Computed values

Ir₂Pt (P-3m1) by r2SCAN => reflectance (λ = 450 nm) 73 %, reflectance (λ = 550 nm) 74 %, reflectance (λ = 633 nm) 78 %, reflectance (λ = 650 nm) 79 %